| compound | symmetry | theory | result |
|---|---|---|---|
| delafossite CuAlO2 | R-3m | r2SCAN, from the elastic constants | longitudinal sound velocity vl (polycrystalline average) 7.72 km s⁻¹; vt (polycrystal) 4.15 km s⁻¹; elastic Debye temperature 622 K |
| AgTaOCl4 | C2, monoclinic | r2SCAN+rVV10 | mass density 4.75 g/cm³; energy relative to competing phases 31 meV atom⁻¹; cohesive energy per atom 4.45 eV atom⁻¹ |